Calculated properties

[r²SCAN] ordered Zn0.5Cd0.5Te (Pmc2_1) (remark: doubtful: it includes the strain energy of another functional's geometry): ΔE_mix vs. P63mc CdTe and P63mc ZnTe = 8.338 meV per atom